Calculated properties

According to rev-vdW-DF2//r2SCAN+rVV10, the removal of one surface atom as AlI(g) on Al(110) surface carrying 13.3 adsorbed iodine atoms per nm², with no termination before adsorption (0.90 nm² cell) (remark: not checked against measurements; a rebuilt layer, which a real surface needn't reach; an upper bound) has a removal energy (at the easiest site found, with any ligands taken from the surface) of 0.93 eV.

At the rev-vdW-DF2//r2SCAN+rVV10 level, the removal of one surface atom as HfF4(g) on rearranged form of bare monoclinic HfO2(001), after replacing 11.4 O per nm² by 2 F each (1.05 nm² cell) (remark: not checked against measurements; a rebuilt layer, which a real surface needn't reach; an upper bound) shows a removal energy (at the easiest site found, with any ligands taken from the surface) of 5.37 eV.

According to HSE06//r2SCAN+rVV10, the removal of one surface atom as SiF(g) on silicon (100)-(2×1) with a single hydrogen on each dimer atom, after 6.8 H per nm² are replaced by fluorine (1.18 nm² cell) (remark: not checked against measurements; an upper bound) has a removal energy (at the easiest site found, with any ligands taken from the surface) of 5.99 eV.

At the RPBE//r2SCAN+rVV10 level, the removal of one surface atom as NH3(g) on initially clean beta-Si3N4(10-10) after adsorption of 6.8 × 10¹⁴ HCl molecules/cm² (1.32 nm² cell) (remark: not checked against measurements; a rebuilt layer, which a real surface needn't reach; an upper bound) shows a removal energy (at the easiest site found, with any ligands taken from the surface) of 4.54 eV.

At the RPBE//r2SCAN+rVV10 level, the removal of one surface atom as GeCl4(g) on Si0.5Ge0.5(100)-(2×1) with one H per dimer atom, after substituting Cl for 3.3 H per nm² (1.23 nm² cell) (remark: not checked against measurements; an upper bound; one random arrangement of the alloy) shows a removal energy (at the easiest site found, with any ligands taken from the surface) of 6.62 eV.

At the RPBE//r2SCAN+rVV10 level, the removal of one surface atom as GeF4(g) on Ge(100) slab with HF uptake of 4.7 molecules per square nanometre, built from the bare p(2×2) surface with buckled dimers (1.28 nm² cell) (remark: not checked against measurements; a rebuilt layer, which a real surface needn't reach; an upper bound) shows a removal energy (at the easiest site found, with any ligands taken from the surface) of 1.56 eV.

According to r2SCAN+rVV10, the removal of one surface atom as Cu(g) on Cu(100) surface carrying 11.8 adsorbed oxygen atoms per nm², with no termination before adsorption (1.01 nm² cell) (remark: not checked against measurements; a rebuilt layer, which a real surface needn't reach; an upper bound) has a removal energy (at the easiest site found, with any ligands taken from the surface) of 4.29 eV.

At the RPBE//r2SCAN+rVV10 level, the removal of one surface atom as H2O(g) on rearranged hydroxyl-terminated (OH) hexagonal La2O3(0001) slab after HF adsorption at 5.0 molecules nm⁻² (1.20 nm² cell) (remark: not checked against measurements; a rebuilt layer, which a real surface needn't reach; an upper bound) shows a removal energy (at the easiest site found, with any ligands taken from the surface) of 0.78 eV.

According to RPBE//r2SCAN+rVV10, the removal of one surface atom as H2O(g) on restructured a-SiO2 with OH groups after adsorption of 1.4 HF molecules per nm² (1.45 nm² cell) (remark: not checked against measurements; a rebuilt layer, which a real surface needn't reach; an upper bound; one patch of a glass that a learned potential made) has a removal energy (at the easiest site found, with any ligands taken from the surface) of 0.42 eV.

At the r2SCAN+rVV10 level, the removal of one surface atom as AlCl3(g) on AlN(10-10), with one OH on each top Al and one H on each top N, after replacing 4.3 OH per nm² by Cl (0.93 nm² cell) (remark: not checked against measurements; an upper bound; the starting surface has a lower form) shows a removal energy (at the easiest site found, with any ligands taken from the surface) of 6.83 eV.